Calculated properties

r2SCAN+rVV10 predicts that monoclinic (P21/c) HfO2 with Si on 6.25% of the cation sites and Sn on 6.25% of the cation sites (stress-free, one quasi-random Hf28Si2Sn2O64 cell) (remark: not checked against measurements; the polar phase is strongly distorted) has a relative energy (polar Pca2_1 phase = 0) of -29.3 meV per formula unit.

binary-encounter-Bethe (BEB) theory on G0W0 levels//ωB97X-D3(BJ) predicts that gaseous SnH2(OH) (name: dihydrido(hydroxo)tin) (remark: not checked against measurements) has a Maxwellian EII rate coefficient at kT_e = 2 eV of 3e-16 m³/s, a Maxwellian EII rate coefficient at kT_e = 3 eV of 2e-15 m³/s, a Maxwellian EII rate coefficient at kT_e = 5 eV of 1.2e-14 m³/s and a Maxwellian EII rate coefficient at kT_e = 10 eV of 5.5e-14 m³/s.

LAK ΔSCF on r2SCAN geometries gives the O atom (of those within 4 Å) whose 1s level changes most at an O vacancy holding two H (charge 0) in Ga₂O₃ in the amorphous phase (remark: not checked against measurements; a learned potential made the glass) an O 1s XPS binding-energy shift from the element's mean in the defect-free film (8-site average) of -0.22 eV, an O 1s chemical shift with respect to the average O 1s binding energy in the defect-free film, lowest of 8 sites of -0.92 eV, a highest O 1s core-level shift among 8 sites, relative to the mean O 1s binding energy of the defect-free film of 0.97 eV and a site-to-site variation (1σ) in the O 1s core-level shift across 8 sites of 0.62 eV.

optB86b-vdW on r2SCAN geometries predicts that a Nb-for-Ni substitution in Ni₃Si (trinickel silicide) in Pm-3m (remark: not checked against measurements) has a solution energy of Nb relative to bulk Nb and bulk Ni of 1.12 eV.

ωB97M-V/SMD//B3LYP-D4 with 12 explicit outer waters gives the neutral complex [Ta(C₇H₄O₃)(OH)₃(H₂O)] in water (octahedral, singlet, ligand bound by 1 carboxyl O and 1 phenolic O; ligand, in any protonation state: salicylate) a net IAO charge on the outer-sphere waters of 0.24 e.

r2SCAN+rVV10 gives one N2 molecule in amorphous Si2N2O (at one cell's bottleneck, in a ring of 7 Si, 5 N and 2 O atoms, centred 1.54 Å from the nearest atom of the undisturbed glass, closest contact N to O 2.27 Å, at the transition state) (remark: a learned potential made the glass; for the intact gas, which may also react with the glass) a q_Bader(molecule) of -0.14 e, a bond length of the molecule of 1.116 angstrom, a largest atomic displacement u_max (glass atoms only) of 0.77 angstrom and a glass deformation energy E_def of 1.80 eV.

r2SCAN+rVV10 predicts that a Cr interstitial defect in ordered Ga₀.₅Al₀.₅Sb in P-4m2 (chemically ordered alloy) (remark: a lower state may be missing) has an unpaired electron number in the q = +1 state of 5 and a Cr local moment for q = +1 (PAW sphere) of 3.70 Bohr magnetons.

optB88-vdW//rev-vdW-DF2 predicts that H adatom on Si-terminated PtSi(011) (b < a < c setting) with 2.5 H nm⁻² preadsorbed (periodic surface cell of 1.58 square nanometres) (remark: the same calculation in rev-vdW-DF2 missed its lab check on clean surfaces) has an E_form (ref. H₂(g)) of -0.63 eV and a coverage-induced change in adsorption energy from the clean surface (positive if weaker) of 0.01 eV.